DFT results

| Compound | Symmetry | Case | Theory | V/N [Å³/atom] |
|---|---|---|---|---|
| Au2Mn | I4/mmm | - | DFT-PBEsol | 16.0 |
| AlFeGaTa6 | P-6 | under uniaxial strain of +0.5% in the [0001] direction | PET-MAD-S 1.6 (machine-learned potential) | 16.5 |